Compound	Space group	System	Functional	Remark	Result
Nb(110) with one top-layer Nb atom replaced by Ag	-	-	r2SCAN+rVV10 on rescaled rev-vdW-DF2 geometries	the same calculation in rev-vdW-DF2 missed its lab check on pure metals	Ag-for-Nb substitution energy vs. solid silver and niobium -0.05 eV; solute segregation energy (zero at the corresponding site 4.6 Å deep, negative where this site is more stable) -0.55 eV
Hf0.5Zr0.5O2(001) thin-film capacitor (polar Pca21 phase, VO2-terminated SrVO3(001) electrodes, short-circuited)	-	8 cation planes thick, ordered alloy, cubic perovskite SrVO3 strained to fit the film, abrupt single-domain model, polarization counted from cubic fluorite	LDA on r2SCAN+rVV10 geometries	the same calculation in r2SCAN+rVV10 missed its lab check; the electrode is strained by up to 6.8%; an electrode reconstructed; sensitive to spin; includes any change in the interface's bonding	ΔΦ_B for electrons (P away from electrode − P toward electrode) -0.06 eV
amorphous HfO2 sandwiched between W(110) electrodes with 6.2 additional O atoms/nm²	-	W atom (bonded to 3 O at 2.09 to 2.23 Å and 4 W at 2.74 to 3.27 Å; in the electrode's outer plane) in a stack	LAK ΔSCF on r2SCAN geometries	atoms' shifts narrowly missed their lab check; one small model of the interface; the stack has a lower, rebuilt form	BE(W 4f7/2) from the Fermi level after calibration against a single measured line 31.85 eV; XPS binding-energy shift of W 4f referenced to the average line in the electrode's interior 0.69 eV
amorphous Al2O3 film surface with an areal OH density of 7.2/nm²	-	reaction O-H* + Hf(MeCp)2Me2 → O-Hf(MeCp)2Me* + CH4 (Hf(MeCp)2Me2 = dimethylbis(methylcyclopentadienyl)hafnium), 2.22 nm² periodic slab model	optB88-vdW//r2SCAN+rVV10	r2SCAN+rVV10 missed its lab check on barriers; one patch of a glass that a learned potential made; the slab has a lower form	transition-state energy relative to the separated reactants -0.92 eV
the reaction Al(N(CH3)2)2(EtCp)* → Al(N(CH3)2)2* + (EtCp)* on Al/Ni-terminated NiAl(110)	-	-	rev-vdW-DF2	an earlier saddle may be higher	Al-C separation at the saddle point for the dissociating bond 3.07 Å; modulus of the imaginary harmonic frequency of the transition structure on a rigid slab 74 1/cm; Q_ads^TS (Bader, net) -0.23 e; ZPE(TS) − ZPE(reactant state) -0.10 eV
amorphous indium gallium zinc oxide (In:Ga:Zn = 3:1:1 in atomic ratio) with interstitial hydrogen	-	-	r²SCAN	a learned potential made the glass; not checked against measurements; in r2SCAN it would probably ionise first at some sites	standard deviation of the minimum single-jump activation energy across sites (H hopping among metals, charge -1) 0.29 eV
two-atom system of uncharged Zr and Xe in free space	-	lowest-energy state found, with respect to the isolated atoms	scalar-relativistic MP2	not checked against measurements	interaction energy ΔE_int at 2.4 Å 1.759 eV; interaction energy ΔE_int at 2.6 Å 0.858 eV; interaction energy ΔE_int at 2.8 Å 0.456 eV; interaction energy ΔE_int at 3 Å 0.274 eV; interaction energy ΔE_int at 3.25 Å 0.167 eV
fluorine incorporated in place of oxygen in an amorphous oxide of In, Ga and Zn in the atomic ratio 3:1:2	-	fluoride-type F with three In nearest neighbors (2.22, 2.22, 2.40 Å), defect in the +1 state	r²SCAN	a learned potential made the glass	highest harmonic wavenumber of the defect with the host atoms frozen 329 1/cm; Bader effective charge of that F -0.79 e
aqueous cleavage of the Si-N bond of Si(NH2)-NH at a corner of the cage Si4(NH)6, whose other corners bear H (a cluster model of silicon nitride) by acid hydrolysis with H3O⁺	-	microsolvated by 3 extra waters, 1 mol/L etchant, direct reaction without forming an adduct, not the most favorable path found	ωB97M-V/C-PCM//B3LYP-D4	this method missed its lab check; ωB97M-V's Si-N barriers are far below those from measured etch rates	overall free-energy barrier ΔG‡ (25 °C, largest climb from the reactants or any earlier minimum) 13.1 kJ mol⁻¹
am-InGaZnO4 with a surface OH concentration of 6.9 per nm²	-	surface Ga atom (bonded to 4 O, and to F of the adsorbate; 1.8 Å below the adsorbate-free surface's top heavy atom) beside reacted NF3 (split into FNO (with O from the slab, with no bond to the surface), F (on Ga and Zn) and F (on Ga)), adsorbate coverage of 0.86 per nm²	PBEsol ΔSCF on r2SCAN+rVV10 geometries	its lab check passed, but had no case like this; one small patch, and a learned potential made the glass; the surface is metastable, as it has a lower form; its calibration, in a metal, may not carry over; other products may be lower	Ga 2p3/2 binding energy (referenced to the vacuum level of the adsorbate-free surface, calibrated to one measured line) 1122.39 eV
amorphous oxide with a metal composition of In:Ga:Zn = 1:2:1	-	O atom (bonded to 2 Ga and 1 Zn; 2.76 Å from the defect) at interstitial H (charge +1; as a hydroxyl; nearest metals Ga at 2.4 Å, Zn at 2.7 Å, In at 2.7 Å, Ga at 2.8 Å and In at 3.0 Å)	r²SCAN	such values missed their lab check; a learned potential made the glass	¹⁷O quadrupole coupling constant (C_Q) 5.91 MHz; η_Q 0.73
clean W(110)	-	ordered monolayer of the carboxylic acid C7H6O2 (R-COOH → RCOO* + ½ H2, R = phenyl), 4.72 molecules/nm², 2 per cell	rev-vdW-DF2	this kind of calculation missed its lab check; such changes were mostly too negative	coating-induced work function change -2.02 eV
gaseous W(O)H2	-	name: dihydridooxotungsten	r2SCAN-D4//ωB97X-D3(BJ)	not checked against measurements	vertical ionization potential 9.55 eV; first adiabatic ionization energy 8.34 eV; vertical electron affinity 1.21 eV
stack of SiO2 on the polar faces of 4H-SiC	-	interface 1, the Si face, (0001), of 4H-SiC against SiO2	r²SCAN	one small model of the interface; the same calculation in HSE06 missed its lab check	valence band offset (VBM of 4H-SiC less that of amorphous SiO2) 1.77 eV; conduction band offset (CBM of amorphous SiO2 less that of 4H-SiC) 1.99 eV
amorphous oxide with a metal composition of In:Ga:Zn = 1:4:1	-	O atom (neighbours Ga at 1.83 Å (which has 4 O), Ga at 1.86 Å (3 O), Zn at 1.86 Å (4 O); 3.09 Å from the defect) at an O vacancy (charge +1; the missing O was bonded to 2 Ga and 1 Zn; nearest metals Zn at 1.8 Å, Ga at 1.8 Å, Ga at 2.3 Å, Zn at 3.5 Å and In at 3.6 Å)	HSE06 on r2SCAN geometries	a learned potential made the glass; this form is never the stable one in HSE06	atomic s spin population ρ_s in the PAW sphere 0.007 electrons; atomic p spin population (PAW sphere) 0.048 electrons
hydroxylated (-111) face of monoclinic-phase HfO2 bearing 2.3 terminal and 2.3 bridging OH groups per square nanometer	-	surface Hf atom (bonded to 6 O, and to Cl of the adsorbate; 1.8 Å below the adsorbate-free surface's top heavy atom) beside the adsorbed product of the step O-HfCl3* + H2O → O-HfCl2(OH)* + HCl (earlier: HfCl4 binds at O-H and loses Cl as HCl), adsorbate coverage of 0.76 per nm²	HSE06 ΔSCF on r2SCAN+rVV10 geometries	its lab check passed, but had no case like this; its calibration, in a metal, may not carry over; the product may have lower forms; less sure for a transition metal in a compound	Hf 4f7/2 binding energy (referenced to the vacuum level of the adsorbate-free surface, calibrated to one measured line) 21.52 eV
clean Mo(110)	-	reaction SiCl4 → SiCl3* + Cl* (dissociative adsorption), 1.12 nm² simulation cell	RPBE//r2SCAN+rVV10	r2SCAN+rVV10 missed its lab check on barriers	activation barrier relative to the adsorbed state 0.12 eV; transition-state energy relative to the separated reactants 0.66 eV; E_a,overall (largest energy increase from any state to a later one) 0.66 eV
a Si dangling bond (backed by three O) near the interface of SiO2 on Si0.5Ge0.5(001) strained to Si	-	3.6 Å into the amorphous SiO2 from interface 2, total charge 0, reaction: Si• + H2O → Si-OH + H	r²SCAN	one path at one site in one model; an end point may not be fully relaxed; the path dips below its start; not checked against measurements	initial-state energy, E_IS, with the lone neutral dangling bond and H2O in the gas phase as the energy zero -0.33 eV
reactant complex of the gas-phase abstraction MoH2Cp2 + OH → MoHCp2 + H2O	-	spin doublet	r2SCAN-D4//ωB97X-D3(BJ)	not checked against measurements	H_rel (298 K, separated reactants as zero) -142.6 kJ mol⁻¹
low quartz (SiO2)	-	nearest-neighbor As_Si–B_Si pair, charge-state-specific ground-state geometry	HSE06	not checked against measurements	hydrostatic strain-induced shift in formation energy for charge state q = 0 at ΔV/V = -1.5% -41 meV; hydrostatic strain-induced shift in formation energy for charge state q = 0 at ΔV/V = +1.5% 41 meV; ΔE_form (+2% biaxial strain, (001) plane, q = 0) 106 meV; ΔE_form (-1% strain, uniaxial stress ∥ [100], q = 0, most stable orientation) -44 meV; ΔE_form (+1% strain, uniaxial stress ∥ [100], q = 0, most stable orientation) 11 meV
free-standing 1T-PtSe2 monolayer with Se at the Pt site	-	-	rev-vdW-DF2	depends on the cell's size; not checked against measurements	formation energy when neutral (from solid Se and fcc Pt) 1.44 eV; formation energy in charge state 0 with the chemical potentials at the Pt-rich limit 1.87 eV; formation energy in charge state 0 with the chemical potentials at the Se-rich limit 0.56 eV
polar orthorhombic (Pca2_1) ZrO2, Gd on 6.25% of cation sites, Ti on 3.12% of cation sites, compensating O vacancies on 1.56% of O sites	-	0 GPa, one Zr29Gd2TiO63 quasirandom supercell, lowest of the unconstrained ferroelectric switching paths found, 32 formula units	HSE06 on r2SCAN+rVV10 geometries	not checked against measurements	polarisation switching barrier 13.3 meV per formula unit
aqueous conversion of [MoO2(O2)(H2O)2] (roughly trigonal prismatic, singlet, ligand bound by 2 O) to [MoO(O2)(OH)2(H2O)] (octahedral, singlet, ligand bound by 2 O)	-	balanced by liquid water; ligand, in any protonation state: peroxide	ωB97M-V/SMD//B3LYP-D4 with no outer waters	not checked against measurements	standard free energy change ΔG° at 25 °C 1.2 kJ mol⁻¹
gas-phase reaction CoCl2(NH3) → CoCl2 + NH3	-	-	CCSD(T)//PBE0-D3(BJ)	-	DH_298 (bond dissociation enthalpy) 106.2 kJ mol⁻¹
W native oxide, modeled as a-WO3 with 4.1 OH/nm²	-	butanethiol adsorbed, 1.46 nm² periodic slab model	rev-vdW-DF2//r2SCAN+rVV10	not checked against measurements; one patch of a glass that a learned potential made	energy change on adsorption of the intact molecule (negative if bound) -0.82 eV
clean Si0.75Ge0.25(001)-2×1	-	band of the symmetric Ge-H stretch of GeH3 bonded to Si (one mode per cell) at the reacting site after the step GeH4(g) → GeH3* + H* (at the two atoms of one dimer (bare Si and bare Si)), slab model with a cell area of 2.4 nm²	rev-vdW-DF2	the product may have lower forms	harmonic frequency 2023 1/cm
CH2C(O)CHC(CH2)O adsorbed on Si-terminated PtSi(011) (axes b < a < c)	-	-	r2SCAN+rVV10//rev-vdW-DF2	the same calculation in rev-vdW-DF2 missed its lab check	ΔE_f (vs. CH4(g), H2O(g), H2(g)) 4.05 eV
Al1 N1	P63mc	struck Al lattice atom, B4 (wurtzite) structure, knock-on atom with 4 bonds to N, 192-atom box at 0 K, knock-on direction [0.91 -0.22 -0.69 -1], 48° from aiming at a first neighbour, N atom at forward distance 4.3 Å and lateral offset 0.9 Å	r2SCAN molecular dynamics	not checked against measurements; from the kinematics of one head-on collision with a free atom	threshold Xe ion energy for any lasting displacement damage 72.5 eV; minimum incident electron energy to transfer the threshold displacement energy (any surviving defect) 370 keV
freestanding (010)-oriented nonpolar Pbcn Hf0.5Zr0.5O2 thin film with a thickness of 6 cation layers	-	indexed using lattice parameters 4.9, 5.7 and 5.2 Å, alternating planes of hafnium and zirconium, uptake of 1 H2O per 26 Å² cell on each face	one-shot HSE06 on r2SCAN+rVV10 orbitals and geometries	the same calculation in r2SCAN+rVV10 missed its lab check; it may have no barrier to the lower form; only metastable	surface energy γ (mean of both faces, relative to the crystal and free H2O at 0 K) 0.57 J/m^2; adsorption energy per H2O relative to the bare film (negative if favorable) -1.212 eV
tetragonal SrTiO3	I4/mcm	nearest-neighbor V_O–V_Ti pair, charge -2, on the O site with 2 Ti at 1.96 Å and 4 Sr at 2.67 to 2.85 Å, atom: Sr with 12 O at 2.64 to 3.15 Å, 3.1 Å from the defect	HSE06 ΔSCF on r2SCAN geometries	such values missed their lab check, which had only other elements	ΔBE(Sr 3d) vs. defect-free bulk 0.12 eV
zero-bias junction of w-AlN(0001) with Al-terminated CoAl(001) on both sides	-	monodomain ferroelectric 8 cation layers thick, CsCl-type CoAl constrained to its in-plane lattice, abrupt interfaces	r2SCAN+rVV10	not checked against measurements	polarization along the film normal for the mid-film geometry at zero electric field, with respect to the layered hexagonal structure 138.2 μC/cm2; D (mid-film) 141.0 μC/cm2; out-of-plane strain at the film center relative to bulk with the same in-plane lattice parameters 0.3 %; bulk ⟨Δz⟩ (mean out-of-plane polar cation–anion offset) 0.59 Å
gas-phase reaction Al(EtCp)Cl2 → AlHCl2 + cyclo[C(CHCH3)CHCHCHCH]	-	-	PBE0-D3(BJ)	a bond opens before this saddle, over an unknown barrier	imaginary frequency of the transition state (magnitude) 453 1/cm; C-H separation at the saddle point for the dissociating bond 1.904 Å; Al-C separation at the saddle point for the dissociating bond 2.256 Å; length of the forming Al-H bond in the transition state 1.645 Å